DFT results

According to r²SCAN+rVV10, a 2-atom Nb cluster on bare monoclinic HfO2(-111) (lowest flat-lying form) has a min. d(Nb–Nb), intracluster of 2.25 Å, a d_min(O_surf) of 2.08 Å, a sum of the Bader charges of the cluster atoms of 0.60 e, a net spin magnetization of the cluster by Hirshfeld partitioning of 1.9 μB and an E_adh (vs. isolated cluster at its as-adsorbed geometry, positive if bound) of 4.73 eV.

According to r²SCAN+rVV10, a 4-atom Nb cluster on the bare NiAl(110) surface (lowest-energy 2D structure, lying flat) has a min. d(Nb–Nb), intracluster of 2.45 Å, a d_min(Ni_surf) of 2.44 Å, a sum of the Bader charges of the cluster atoms of 0.28 e, a net spin magnetization of the cluster by Hirshfeld partitioning of 0.0 μB and an E_adh (vs. isolated cluster at its as-adsorbed geometry, positive if bound) of 10.78 eV.